Calculated properties

When the (110) surface of Co3Zn (P4/mmm) (5.3 Å film) is calculated with HSE06 (remark: doubtful: the cells may be in different spin or electronic states, so their differences needn't come from the stated change), the density of electronic states g(E) within roughly 0.2 eV on either side of the Fermi level is 0.252 states/eV per atom, the spin polarization ratio near the Fermi energy is -8.12 % and the largest on-site spin moment is 2.054 μ_B.
When SrCoNiP2 (I-4m2) is calculated with MACE-MPA-0 (machine-learned potential), the V/N is 17.0 A^3/atom.
We ran optB88-vdW on the LaRhIn2(0 0 1) surface (No. 63) (11.9 Å thick layer) and found that its density of electronic states g(E) within roughly 0.2 eV on either side of the Fermi level is 0.654 states/eV per atom.
We ran PBEsol on a (101) film of Ru2PtAl3 (around 11 Å thick, {310} surface in the parent cubic setting, substitutional Cu on the outermost Al sites) and found that its density of electronic states g(E) within roughly 0.2 eV on either side of the Fermi level is 0.709 states/eV per atom.
When the Pd3In2As(1 0 0) surface (No. 36) (17.4 Å thick layer) is calculated with PBEsol (remark: doubtful: the cells may differ in a second way, such as a distortion that only some of them made, so their differences needn't come from the stated change), the density of electronic states g(E) within roughly 0.2 eV on either side of the Fermi level is 0.423 states/eV per atom.
When the GaAl2P2Sb(1 0 0) surface (No. 119) (6.0 Å thick layer) is calculated with WC (remark: doubtful: it includes the strain energy of another functional's geometry), the specific surface energy is 0.80 J m-2.
When In_Ir in Cu3Au-type TaIr3 (on 1 of 24 sublattice sites) is calculated with SevenNet-0 (machine-learned potential), the substitution energy E_sub is 1.55 eV.
When Nb6BiSb (No. 200) is calculated with r2SCAN, the V/N is 18.8 A^3/atom.